With LDA, we obtain for Al3GaAs4 (#8) a density of 4.180 g/cm³, a mean distance to the nearest neighbour of 2.437 Å, a lattice constant a of 14.78 Å, a lattice constant b of 3.976 Å, a lattice constant c of 6.880 Å and a β of the conventional cell of 117.7 °. With PBEsol, we obtain for Al4As3P (#186) a density of 3.390 g/cm³, a mean distance to the nearest neighbour of 2.405 Å, a lattice constant a of 7.942 Å, a lattice constant c of 6.523 Å, a mean distance from As to its 4 nearest neighbours of 2.455 Å and a mean distance from P to its 4 nearest neighbours of 2.381 Å. Calculations on Sn3PbSe2Te2 (#139) with LDA yield a density of 7.149 g/cm³, a mean distance to the nearest neighbour of 3.035 Å, a lattice constant a of 6.097 Å, a lattice constant c of 12.20 Å, a mean distance from Pb to its 6 nearest neighbours of 3.062 Å and a mean distance from Sn to its 6 nearest neighbours of 3.045 Å. With r²SCAN, we obtain for Mo2WSn6 (C222) a density of 10.32 g/cm³, a mean distance to the nearest neighbour of 2.897 Å, a lattice constant a of 5.208 Å, a lattice constant b of 9.017 Å, a lattice constant c of 7.455 Å and a mean distance from Mo to its 10 nearest neighbours of 2.963 Å. Calculations on InAl3AsPSb2 (#8) with PBEsol yield a density of 4.285 g/cm³, a mean distance to the nearest neighbour of 2.493 Å, a lattice constant a of 13.98 Å, a lattice constant b of 4.213 Å, a lattice constant c of 7.279 Å and a β of the conventional cell of 99.85 °. Calculations on AlGaO3 (R-3) with PBEsol yield a density of 5.258 g/cm³, a mean distance to the nearest neighbour of 1.884 Å, a lattice constant a of 4.886 Å, a lattice constant c of 13.26 Å and a mean distance from Al to its 6 nearest neighbours of 1.918 Å. With r²SCAN, we obtain for SnSi2GeO8 (P1) a density of 3.429 g/cm³, a mean distance to the nearest neighbour of 1.675 Å, a lattice constant a of 5.005 Å, a lattice constant b of 5.021 Å, a lattice constant c of 7.236 Å and a mean distance from Si to its 4 nearest neighbours of 1.618 Å. With PBE, we obtain for MgPb4SnSe2S4 (Pm) a density of 6.621 g/cm³, a mean distance to the nearest neighbour of 2.854 Å, a lattice constant a of 7.294 Å, a lattice constant b of 4.181 Å, a lattice constant c of 10.34 Å and a β of the conventional cell of 90.03 °. With PBE, we obtain for Zr5TiV2C4N4 (#10) a density of 6.532 g/cm³, a mean distance to the nearest neighbour of 2.203 Å, a lattice constant a of 5.509 Å, a lattice constant b of 3.183 Å, a lattice constant c of 10.46 Å and a β of the conventional cell of 100.1 °. With PBEsol, we obtain for Sr2ZrTiO6 (#99) a density of 5.200 g/cm³, a mean distance to the nearest neighbour of 2.077 Å, a lattice constant a of 5.638 Å, a lattice constant c of 4.122 Å and a mean distance from Sr to its 12 nearest neighbours of 2.859 Å. With PBE, we obtain for Hf2NbZr3Zn6 (Cmm2) a density of 8.467 g/cm³, a mean distance to the nearest neighbour of 2.792 Å, a lattice constant a of 4.278 Å, a lattice constant b of 12.82 Å, a lattice constant c of 7.982 Å and a mean distance from Hf to its 12 nearest neighbours of 3.043 Å. Calculations on InGaPAs (Cm) with PBEsol yield a density of 5.019 g/cm³, a mean distance to the nearest neighbour of 2.435 Å, a lattice constant a of 13.56 Å, a lattice constant b of 4.079 Å, a lattice constant c of 7.056 Å and a β of the conventional cell of 100.0 °. With LDA, we obtain for Ag3CrO4Br (#129) a density of 6.333 g/cm³, a mean distance to the nearest neighbour of 2.009 Å, a lattice constant a of 7.189 Å, a lattice constant c of 5.271 Å and a mean distance from Br to its 6 nearest neighbours of 2.667 Å. With PBEsol, we obtain for SZO (SrZrO3) (#127) a density of 5.464 g/cm³, a mean distance to the nearest neighbour of 2.190 Å, a lattice constant a of 5.748 Å, a lattice constant c of 4.173 Å and a mean distance from Zr to its 6 nearest neighbours of 2.086 Å. In the lab, SrZrO3 (Pnma) shows a density of 5.45 g/cm³. Calculations on Ni2Cu3Au3 (#10) with LDA yield a density of 14.49 g/cm³, a mean distance to the nearest neighbour of 2.538 Å, a lattice constant a of 4.429 Å, a lattice constant b of 2.718 Å, a lattice constant c of 8.832 Å and a β of the conventional cell of 104.4 °. Calculations on Ge2SnSi5 (#160) with PBEsol yield a density of 3.768 g/cm³, a mean distance to the nearest neighbour of 2.404 Å, a lattice constant a of 3.975 Å, a lattice constant c of 39.09 Å, a mean distance from Si to its 4 nearest neighbours of 2.429 Å and a mean distance from Sn to its 4 nearest neighbours of 2.528 Å.